Task: estimate the PBE+D3(BJ) result for the vanadium niobium telluride VNbTe4 (P-6m2).
Answer: N(E) within ~0.2 eV of E_F 0.707 states/eV per atom, spin polarization near the Fermi level -15.53 % and largest local magnetic moment (spin contribution) 0.889 μB

Task: estimate the PBEsol result for the molybdenum carbide MoC (P63/mmc).
Answer: N(E) within ~0.2 eV of E_F 0.378 states/eV per atom and average band velocity magnitude at E_F 3.637 10⁵ m/s

Task: estimate the MS2 result for the gallium selenide GaSe (P63/mmc) (+3% biaxial strain parallel to (11-20)).
Answer: N(E) within ~0.2 eV of E_F 0.308 states/eV per atom

Q: What does PBE give for Ti5C2N3 (C2/m) (+1.5% equibiaxial strain in (001), other strain components zero)?
A: The N(E) within ~0.2 eV of E_F is 0.365 states/eV per atom, the elastic strain energy is 9.034 meV atom⁻¹ and the average in-plane stress (tensile positive) is 9.391 GPa.

Q: What does r²SCAN+D4 give for the calcium copper phosphide CaCuP (P63/mmc)?
A: The N(E) within ~0.2 eV of E_F is 0.097 states/eV per atom.

Q: What does LDA give for Sc3CoBC3 (Cm)?
A: The N(E) within ~0.2 eV of E_F is 0.462 states/eV per atom.

Q: What does rev-vdW-DF2 give for rocksalt TiC?
A: The N(E) within ~0.2 eV of E_F is 0.147 states/eV per atom.

Q: What does WC give for the lithium indium germanide LiIn2Ge2 (I41/amd) (remark: doubtful)?
A: The N(E) within ~0.2 eV of E_F is 0.343 states/eV per atom.

Q: What does LDA give for TiNbS3Te (P3m1)?
A: The N(E) within ~0.2 eV of E_F is 0.727 states/eV per atom.

Q: What does PBE give for the mercury arsenide Hg3As2 (Pn-3m)?
A: The N(E) within ~0.2 eV of E_F is 0.373 states/eV per atom.

Task: estimate the LDA result for BiMnTe3 (C2/m).
Answer: N(E) within ~0.2 eV of E_F 0.356 states/eV per atom and largest local magnetic moment (spin contribution) 2.753 μB

Q: What does BLYP give for FeCoPdCu intermetallic (Pmmm)?
A: The N(E) within ~0.2 eV of E_F is 0.809 states/eV per atom, the average band velocity magnitude at E_F is 2.896 10⁵ m/s, the spin polarization near the Fermi level is -63.50 % and the largest local magnetic moment (spin contribution) is 2.916 μB.

Q: What does LDA give for IrCu intermetallic (Cmmm)?
A: The N(E) within ~0.2 eV of E_F is 0.953 states/eV per atom and the average band velocity magnitude at E_F is 4.332 10⁵ m/s.

Task: estimate the PBE result for IrNi2Si6 (I4/mmm) (at 4.5 GPa).
Answer: N(E) within ~0.2 eV of E_F 0.175 states/eV per atom

Q: What does RPBE give for RhCu intermetallic (Pm-3m)?
A: The N(E) within ~0.2 eV of E_F is 1.265 states/eV per atom, the average band velocity magnitude at E_F is 3.226 10⁵ m/s, the spin polarization near the Fermi level is -35.87 % and the largest local magnetic moment (spin contribution) is 0.792 μB.

Task: estimate the PBEsol result for ReMoO6 (Pmm2) (-1.5% uniaxial strain along [010]).
Answer: N(E) within ~0.2 eV of E_F 0.150 states/eV per atom and longitudinal stress in uniaxial tension (+) or compression (−) -8.053 GPa

Q: What does PBE give for the tantalum carbide Ta3C2 (P63/mmc)?
A: The N(E) within ~0.2 eV of E_F is 0.592 states/eV per atom.

Q: What does RPBE give for the yttrium manganese silicide YMnSi (P4/nmm)?
A: The N(E) within ~0.2 eV of E_F is 0.716 states/eV per atom, the spin polarization near the Fermi level is -45.04 % and the largest local magnetic moment (spin contribution) is 2.001 μB.

Task: estimate the PBE result for Pd2InAl3 intermetallic (Fmm2) (+2% equibiaxial strain in (100), other strain components zero).
Answer: N(E) within ~0.2 eV of E_F 0.411 states/eV per atom

Task: estimate the PBEsol result for the molybdenum manganese boride MoMnB8 (P2/m).
Answer: N(E) within ~0.2 eV of E_F 0.159 states/eV per atom, spin polarization near the Fermi level 20.95 % and largest local magnetic moment (spin contribution) 0.621 μB

Task: estimate the revTPSS result for W3Ru2Al3 intermetallic (Pmm2).
Answer: N(E) within ~0.2 eV of E_F 0.426 states/eV per atom

Q: What does LDA give for MoP2 (Cmc21)?
A: The N(E) within ~0.2 eV of E_F is 0.164 states/eV per atom.

Q: What does vdW-DF-C09 give for tetrataenite (NiFe)?
A: The N(E) within ~0.2 eV of E_F is 0.636 states/eV per atom, the average band velocity magnitude at E_F is 4.560 10⁵ m/s, the spin polarization near the Fermi level is -44.91 % and the largest local magnetic moment (spin contribution) is 2.596 μB.
As measured, Fe0.5Ni0.5 (alloy, Fm-3m) has an ordered moment of 2.54 μB (single crystal, for Fe, 300 K, disordered, neutron scattering).

Q: What does PBE give for the zirconium cadmium aluminum carbide Zr4CdAlC2 (P-6m2)?
A: The N(E) within ~0.2 eV of E_F is 0.584 states/eV per atom.

Task: estimate the WC result for Hf3Co3GeSi2 (P-62m) (on the lattice of Ti3Co3GeSi2).
Answer: N(E) within ~0.2 eV of E_F 0.605 states/eV per atom

Q: What does LDA give for SiC (P63/mmc)?
A: The N(E) within ~0.2 eV of E_F is 0.117 states/eV per atom.

Q: What does PBEsol give for the indium bismuth sulfide InBiS2 (P3m1) (under an applied pressure of 6 GPa)?
A: The N(E) within ~0.2 eV of E_F is 0.240 states/eV per atom and the average band velocity magnitude at E_F is 7.007 10⁵ m/s.

Q: What does PBEsol give for Hf2Ti2CN3 (R-3m) (on the lattice of Hf2Zr2CN3)?
A: The N(E) within ~0.2 eV of E_F is 0.354 states/eV per atom.

Q: What does LDA give for TaN (P63/mmc)?
A: The N(E) within ~0.2 eV of E_F is 0.252 states/eV per atom.

Q: What does PBEsol give for AuNi2Sn intermetallic (Fm-3m)?
A: The N(E) within ~0.2 eV of E_F is 0.525 states/eV per atom and the average band velocity magnitude at E_F is 6.673 10⁵ m/s.

Task: estimate the r²SCAN result for the tungsten vanadium oxide WVO4 (Cmmm).
Answer: N(E) within ~0.2 eV of E_F 0.290 states/eV per atom, spin polarization near the Fermi level 75.17 % and largest local magnetic moment (spin contribution) 1.762 μB

Task: estimate the PBE result for Cd2AsH (R3m) (under an applied pressure of 2 GPa).
Answer: N(E) within ~0.2 eV of E_F 0.171 states/eV per atom and average band velocity magnitude at E_F 3.964 10⁵ m/s